Simulation summary

## Zr adatom on Al-terminated D023 Al3Zr(110), ideal surface with the energetically preferred termination
DFT-r2SCAN results
remark: this method missed its lab check on pure metals' adatoms; its lowest form is Zr on Al's site plus Al adatom; uses lower magnetic states in which it wasn't relaxed
activation energy for migration along [-110]: 1.14 eV
ΔEf + ΔEm for diffusive transport along [-110], stoichiometric crystal at 300 °C: 2.66 eV
migration barrier along [-110] relative to the lowest metastable state on the path: 1.00 eV

## Al (aluminum) [Fm-3m], migration of the W(Al)–Va(Al) pair, path: the lowest for long-range travel
RPBE results
E_mig: 2.43 eV

## diffusion of the interstitial H along the Σ3 (112)[1-10] symmetric tilt grain boundary in CsCl-type IrAl
RPBE results
remark: not checked against measurements
migration energy barrier in the [1-10] direction: 0.81 eV
migration energy barrier in the [11-1] direction: 1.00 eV
lowest-direction migration energy relative to bulk: 0.26 eV
migration barrier in the easiest direction minus the bulk's, plus the segregation energy: -0.67 eV

## MoP (molybdenum phosphide) [P-6m2], vacancy-mediated Cu diffusion, substitutional on the Mo site, paired with V_Mo
HSE06 on r2SCAN geometries results
remark: not checked against measurements; a structure wasn't relaxed in its final electronic state; a saddle isn't fully relaxed; a hybrid on so coarse a k-mesh is unreliable in a metal; activation energies built on it missed their lab check
migration barrier within the (001) plane: 3.78 eV

## ZrN [Fm-3m], Na migration by the vacancy mechanism, on Zr's site, paired with a vacancy of Zr
RPBE on r2SCAN geometries results
remark: not checked against measurements; activation energies built on it missed their lab check
migration barrier in all three dimensions: 3.64 eV
highest transition-state energy among the impurity hops, referenced to the ground-state impurity–vacancy complex: 2.09 eV

## the Si vacancy on Rh-terminated Pnma Rh2Si(100), ideal cut, lowest-energy termination
RPBE results
remark: the same calculation in r2SCAN missed its lab check on pure metals' adatoms
activation energy for migration along [010]: 1.49 eV
ΔEf + ΔEm for diffusive transport along [010], stoichiometric crystal at 300 °C: 2.01 eV
Em⊥, migration barrier perpendicular to the [010] direction: 2.04 eV
Q⊥ (E_f + Em) for diffusion perpendicular to [010], stoichiometric crystal at 300 °C: 2.57 eV

## TiAl3 (titanium trialuminide) [I4/mmm], vacancy-mediated Ta diffusion, substitutional on the Al site, paired with V_Al
DFT-r2SCAN results
remark: not checked against measurements; a lower, disordered structure isn't counted; an upper bound; activation energies built on it missed their lab check
migration barrier within the (001) plane: 1.56 eV
upper-bound activation energy for migration in three dimensions: 2.04 eV
highest transition-state energy among the impurity hops, referenced to the ground-state impurity–vacancy complex: 1.06 eV

## Pt2Al3 [P-3m1], interstitial Al
DFT-PBEsol results
remark: the same calculation in r2SCAN missed its lab check on diffusion in compounds
migration barrier perpendicular to the c axis: 1.03 eV
activation energy for diffusion in the basal plane (formation + migration), stoichiometric crystal at 300 °C: 2.24 eV
migration energy along the c axis: 0.60 eV
defect formation energy plus migration barrier along the c axis, stoichiometric crystal at 300 °C: 1.81 eV

## Ta2Si [I4/mcm], interstitial Si
RPBE results
remark: the same calculation in r2SCAN missed its lab check on diffusion in compounds; a lower path may exist
migration barrier perpendicular to the c axis: 2.05 eV
activation energy for diffusion in the basal plane (formation + migration), stoichiometric crystal at 300 °C: 7.03 eV

## diamond-cubic Ge [Fd-3m], Be migration by the interstitial mechanism, path: the lowest for long-range travel, charge +2
DFT-HSE06 results
E_mig: 0.11 eV

## Ni adatom on Al/Ni-terminated D513 Ni2Al3(01-11), ideal surface with the energetically preferred termination
DFT-PBEsol results
remark: the same calculation in r2SCAN missed its lab check on pure metals' adatoms; a lower form of the defect may exist; this ideal face wouldn't be stable in equilibrium
activation energy for migration along [100]: 1.13 eV
ΔEf + ΔEm for diffusive transport along [100], stoichiometric crystal at 300 °C: 2.51 eV
Em⊥, migration barrier perpendicular to the [100] direction: 1.86 eV
Q⊥ (E_f + Em) for diffusion perpendicular to [100], stoichiometric crystal at 300 °C: 3.24 eV

## monoclinic zirconium dioxide [P21/c], interstitial As (As(i)) diffusion, path: the lowest for long-range travel within one plane, charge -1
DFT-HSE06 results
remark: not checked against measurements
E_mig: 1.70 eV
migration volume ΔVm = ∂Em/∂P: 16.7 Å³
dE_m/dε for in-plane biaxial strain, (001) plane (ε > 0 in tension): -21 meV/%
strain coefficient of the migration energy under uniaxial tension along [100]: -111 meV/%

## CoSi2 (cobalt disilicide) [Fm-3m], interstitial Sn (Sn(i)) diffusion
DFT-r2SCAN results
remark: not checked against measurements
migration barrier in all three dimensions: 2.82 eV
transition-state solution energy of Sn, highest saddle, vs. elemental bulk Sn: 6.01 eV

## rock-salt TiN [Fm-3m], C migration by the vacancy mechanism, path: the lowest for long-range travel, on N's site, paired with a vacancy of N
DFT-r2SCAN results
remark: not checked against measurements
E_mig: 4.54 eV

## anatase TiO2 [I41/amd], Zr migration by the interstitial mechanism, path: the lowest for long-range travel, charge +4
DFT-r2SCAN results
remark: not checked against measurements
E_mig: 2.06 eV
migration volume ΔVm = ∂Em/∂P: -2.9 Å³
dE_m/dε for in-plane biaxial strain, (001) plane (ε > 0 in tension): 36 meV/%
lower limit over orientations of the slope of hopping barrier versus tensile strain, uniaxial loading along [100]: -111 meV/%
largest (most positive) strain coefficient of the migration energy among orientations, under uniaxial tension along [100]: 140 meV/%

## TaSi2 (tantalum disilicide) [P6222], interstitial Li (Li(i)) diffusion
optB86b-vdW on r2SCAN geometries results
remark: not checked against measurements
diffusion barrier along [100]: 1.26 eV
migration barrier in all three dimensions: 1.55 eV
transition-state solution energy of Li, highest saddle, vs. elemental bulk Li: 3.85 eV